Computed values

1. BiBa<sub>3</sub>O(110) surface [#221]: r²SCAN+rVV10 E<sub>vac</sub> − E<sub>F</sub> 2.57 eV
2. Li3OCl [Pm-3m]: r²SCAN+rVV10 atomic volume 11.3 A^3/atom